Simulation summary

4H-SiC (P63mc), vacancy of Si next to interstitial O, 4H polytype, charge -1, spin 1/2, on the hexagonal site of Si, about Cs symmetry, nucleus: C with 4 Si at 1.87 to 1.89 Å, 2.87 Å from the atom with the most spin, mean of 2 alike; HSE; ¹³C isotropic hyperfine parameter a_iso: 20.4 MHz; dipolar part of the ¹³C hyperfine interaction, (A∥ − A_iso)/2: 3.34 MHz; Voronoi spin population of the atom: 0.033 electrons; s contribution to the site's PAW-sphere spin magnetisation: 0.004 electrons; site-projected net spin of p character (PAW sphere): 0.016 electrons
cubic diamond (C), substitutional O, charge -1, spin 1/2, about Cs symmetry, nucleus: C with 3 C at 1.46 to 1.48 Å, 2.94 Å from the atom with the most spin; HSE; ¹³C isotropic hyperfine parameter a_iso: 74.0 MHz; dipolar part of the ¹³C hyperfine interaction, (A∥ − A_iso)/2: 22.9 MHz; Voronoi spin population of the atom: 0.190 electrons; s contribution to the site's PAW-sphere spin magnetisation: 0.014 electrons; site-projected net spin of p character (PAW sphere): 0.123 electrons